Simulation summary

[PBEsol] InAl3O6 [Pm, no. 6]: theoretical E_gap = 1.7 eV